hybrid DFT (HSE06) run on an O vacancy with added H near the interface of amorphous Al2O3 on amorphous SiO2, 5.2 Å into the amorphous Al2O3 from interface 1 (remark: one site in one model; includes a wider rearrangement of the stack; a lower structure may be missing; the passivant doesn't stay bonded at the defect; its depth differs with its charge; not checked against measurements) finished: E_reaction (passivation, H2 reservoir) at EF = E_midgap of amorphous Al2O3, negative for exothermic = -1.03 eV
r2SCAN ΔSCF on r2SCAN+rVV10 geometries run on bare Si0.5Ge0.5(100), with buckled dimers (p(2×2)), Si atom (bonded to H and 3 C) of intact adsorbed SiHMe3, coverage 0.82 per nm² (remark: its lab check passed, but had no case like this; one random arrangement of the alloy) finished: initial-state contribution to the Si 2p3/2 core-level shift relative to the substrate peak = 0.51 eV
DFT (r2SCAN) run on amorphous In-Ga-Zn oxide (In:Ga:Zn = 4:1:1), In atom (bonded to 6 O; 3.80 Å from the defect) at an O vacancy holding one H (charge +1; as H on metal; the missing O was bonded to 2 In, 1 Ga and 1 Zn; nearest metals Ga at 1.6 Å, Zn at 2.1 Å, In at 2.4 Å, In at 2.5 Å and Ga at 3.2 Å) (remark: such values missed their lab check, which had only other elements; a learned potential made the glass) finished: ¹¹⁵In nuclear quadrupole coupling constant (C_Q) = 160 MHz, electric field gradient asymmetry parameter = 0.85
DD-RSH-CAM run on ordered In0.25Al0.75As [No. 215], Ca_Al center, an ordered alloy (remark: not converged with the cell's size; this method missed its lab check on levels) finished: full width at half maximum of the emission band at room temperature for electron capture at charge 0 = 0.28 eV
r2SCAN+rVV10 + harmonic transition-state theory on rescaled r2SCAN geometries and vibrations run on Ta2C (tantalum carbide) [No. 164], chlorine diffusing interstitially, at rest Cl takes a site of C and pushes that atom out, in the fastest direction, within the (001) plane (remark: not checked against measurements; the lowest interstitial has a host atom off its site, which may take a high barrier to reach; in the undisturbed crystal it would dissolve less, bind to vacancies more strongly and perhaps move faster; one saddle of the network is mostly a move of host atoms, with an assumed prefactor; one hop wasn't confirmed by a DFT saddle, so a barrier may be higher; most of the impurity would be trapped at vacancies, so a measured diffusivity would be lower; reaching this path from the most stable site may cost more) finished: log₁₀[D(100 °C)/(m² s⁻¹)] = -39.9, log₁₀[D(400 °C)/(m² s⁻¹)] = -25.5, log₁₀[D(800 °C)/(m² s⁻¹)] = -18.8, diffusion activation energy Q (from the slope of the Arrhenius plot at 400 °C) = 2.39 eV, log₁₀ of the diffusivity prefactor in m²/s at 400 °C = -7.6
transition-state theory on rev-vdW-DF2 run on V adatom on bare RuAl(110) (remark: the same calculation in r2SCAN+rVV10 missed its lab check on barriers; a lower route may have been missed; functionals disagree on its spin) finished: hopping rate per path in the easiest direction at 25 °C = 3.9e-09 s⁻¹, hopping rate per path in the easiest direction at 100 °C = 8e-05 s⁻¹, hopping rate per path in the easiest direction at 250 °C = 6.6 s⁻¹, hopping rate per path in the easiest direction at 400 °C = 3500 s⁻¹
r2SCAN+rVV10 run on hydroxylated α-Al2O3(0001) (15.3 bridging OH/nm²), band of the antisymmetric deformation of CH3 bonded to C (2 modes per cell) at the reacting site after the step O-H* + Ru(EtCp)2 → O-Ru(EtCp)* + EtCpH, 1.4 nm² cell (remark: not checked against measurements; the product may have lower forms) finished: infrared band strength per cell for out-of-plane polarisation = 8.4 km/mol
ωB97X-D3(BJ) run on gaseous Ti(NEt2)4⁺, doublet, cation of: tetrakis(diethylamido)titanium finished: shortest Ti–N bond length (central atom to ligand) = 1.860 Å, longest Ti–N distance from the central atom to a ligand = 2.137 Å, smallest angle subtended at titanium by two bonded nitrogen atoms = 102 degrees, θ_max(N–Ti–N) = 121 degrees
rev-vdW-DF2 run on bare AlN(10-10) surface with no adsorbates, band of the umbrella of CH3 bonded to N (mixed with the antisymmetric deformation of CH3 bonded to N; 7 modes per cell) at the reacting site after the step Hf(NMe2)4 → Hf(NMe2)3* + NMe2*, 0.9 nm² cell (remark: not checked against measurements; the product may have lower forms) finished: infrared band strength per cell for out-of-plane polarisation = 2.4 km/mol
RPBE on r2SCAN geometries run on Ti5Si3 [P63/mcm], Cr migration by the vacancy mechanism, on Ti's site, paired with a vacancy of Ti, rich limits set by the pure elements or spontaneous vacancies, ignoring other compounds (remark: the same calculation in r2SCAN missed its lab check; diffusion in real samples may be far faster) finished: activation energy for diffusion including vacancy formation in the titanium-rich limit = 5.52 eV, activation energy for diffusion including vacancy formation in the silicon-rich limit = 4.32 eV
r2SCAN with a full core hole run on In-Ga-Zn oxide (amorphous, 2:3:1 metal atomic ratio), O atom (neighbours In at 2.02 Å (which has 4 O), In at 2.08 Å (6 O), In at 2.18 Å (6 O)), defect-free, quenched sample 4, 1 eV broadening, energy scale calibrated to ZnO's measured peak (remark: not checked against measurements; a learned potential made the glass) finished: X-ray absorption cross-section σ at O K-edge peak 1 of 4 = 1.04 Mb, σ_peak (O K-edge, 2nd of 4 peaks) = 0.74 Mb, O K-edge XANES peak cross-section (peak 3 of 4) = 0.51 Mb, σ_peak (O K-edge, peak 4 of 4) = 0.48 Mb
HISS + one-dimensional multiphonon theory with HSE06 coupling run on tetragonal SrTiO3 [I4/mcm], vanadium (V, which isn't a vacancy) on Ti's site, net spin 0 μB at charge +1 and 1 μB at charge 0 (remark: the carrier changes its orbital on the way; depends on the cell's size; may include a distortion of the host itself; from an extrapolated curve; such values missed their lab check badly, and real capture can be far faster) finished: direct multiphonon-emission cross section for conduction-band electron capture at room temperature, q = +1 = 1.2e-15 cm²
RPBE ΔSCF on r2SCAN+rVV10 geometries run on clean Ti(0001), C atom (in C2H3O; bonded to O and C, and to 3 Ti of the surface) of reacted acetic acid (split into C2H3O (on Ti) and OH (on Ti)), coverage 0.84 per nm² (remark: its lab check passed, but had no case like this; other products may be lower) finished: C 1s core-level binding energy (CLBE, Fermi-level reference, aligned to one measured peak) = 284.42 eV
r2SCAN with HSE06 band edges run on ZrSiO4 [No. 141], Pt_i center (remark: a lower state may be missing; a charge may not be stable; such peaks were too low in GaN) finished: peak photon energy emitted if electron capture by the +1 charge state is radiative = 1.99 eV
hybrid DFT (HSE06) run on oxygen vacancy near the Al2O3/Si(001) interface, 0.5 Å into the amorphous Al2O3 from interface 2, the lower (001) face of Si against Al2O3, at a site bonded to 1 Al + 1 Si (remark: one site in one model) finished: integrated spin density in charge state +1 = 1 Bohr magnetons, shortest Si-Al internuclear distance across the vacancy with the defect in charge state +1 = 4.53 Å, largest Hirshfeld-projected spin on any one atom, an Si atom, charge state +1 = 0.57 Bohr magnetons
DFT (r2SCAN) run on amorphous GaZnO_x (Ga/Zn = 5/1), Ga atom (neighbours O at 1.82, 1.87, 1.94, 1.95 and 2.05 Å; nearest metal Ga at 2.85 Å; 3.02 Å from the defect) at an O vacancy (charge +2; the missing O was bonded to 3 Ga; nearest metals Ga at 2.6 Å, Ga at 2.7 Å, Ga at 2.8 Å, Ga at 3.0 Å and Ga at 3.4 Å) (remark: not checked against measurements; a learned potential made the glass; without the cell's charged background, about 0.2 eV higher per unit of positive charge; with the core hole its sign may differ) finished: Ga 1s binding energy shift without final-state effects, relative to the Ga average in the defect-free film = -0.18 eV, initial-state Ga 1s core-level binding energy shift relative to the same atom in the defect-free structure = -0.41 eV